Calculated properties

DFT (PBEsol) gives a (010)-oriented surface of ordered ZnSe0.5Te0.5 (space group Cm, #8) (10.4-Å-thick slab) a surface formation energy of 0.35 J/m². DFT-LDA gives a neutral missing Ag atom in Ag3K3Sb2 (space group R-3m, #166) (32-atom supercell, elemental reference states) (remark: doubtful: it includes the strain energy of another functional's geometry) a formation energy of 0.99 eV. r2SCAN meta-GGA predicts that a (001)-oriented surface of Zr5S2 (space group C2/c, #15) (15.9-Å-thick slab) has an avg. NN distance rNN of 2.606 Å, a film thickness t from the outermost nuclear positions of 14.86 Å and a minimum nearest-neighbour distance of 2.554 Å. DFT (PBEsol) predicts that a (11-20)-oriented surface of CuNb2CS2 (space group P3m1, #156) (10.0-Å-thick slab) has a workfunction of 4.52 eV. DFT (PBEsol) predicts that ordered Ba0.8Ca0.2Te (space group R-3m, #166) has a c13 of 25.67 GPa, a c33 of 50.37 GPa, a c44 of 27.46 GPa, a Voigt-Reuss-Hill Poisson ratio ν_VRH of 0.266, a longitudinal sound velocity vl (polycrystalline) of 3.362 km s⁻¹ and a polycrystalline transverse sound velocity of 1.897 km s⁻¹. MS-B86bl gives Sb at the Se position in W3Se2Te4 (space group P-6m2, #187) (1 out of 8) a computed largest Eg near the Fermi energy of 0.573 eV and a computed energy separation between the highest filled and lowest empty states of 0.000 eV. SevenNet-l3i5 (machine-learned potential) predicts that As at the Te position in Pb7S6Te (space group R-3m, #166) (1 out of 4) has a ΔE_sub of 0.71 eV. DFT (PBEsol) gives a (100)-oriented surface of ordered Mg0.2Hg0.8Se (space group I-4m2, #119) (8.7-Å-thick slab) an E_vac − E_CBM of 4.71 eV. r²SCAN+D3(BJ) gives Ti at the As position in ZrBaAs2O8 (space group P-3, #147) (1 out of 6) a ΔE_sub of -2.61 eV. r2SCAN meta-GGA gives a (11-20)-oriented surface of Al5CuNi2 (space group R3m, #160) (4.2-Å-thick slab) a workfunction of 4.42 eV. HSEsol gives a (001)-oriented surface of Ni2Nb (space group Cmcm, #63) (11.0-Å-thick slab) a density of electronic states g(E) within roughly 0.2 eV on either side of the Fermi level of 0.435 states/eV per atom. HSE06 hybrid DFT gives a two-dimensional crystal of CoSBr (space group C2/m, #12) (2 ML) a computed minimum direct energy gap of 2.258 eV. r2SCAN meta-GGA predicts that Ti2PtSiGe (space group Pmc21) has a ΔEf of -0.82 eV atom⁻¹. mBEEF predicts that In at the Sc position in Sc6TeO12 (space group R-3, #148) (1 out of 12) has a computed largest Eg near the Fermi energy of 4.177 eV and a computed energy separation between the highest filled and lowest empty states of 4.177 eV. MACE-MPA-0 (machine-learned potential) predicts that Ag5HfMg4 (space group P4/mmm, #123) has a ΔEf of -0.19 eV atom⁻¹. HSE06 hybrid DFT predicts that a (100)-cut slab of V4N3 (approximately 8 Å thick, with Nb on the outermost V sites) has a workfunction of 3.78 eV.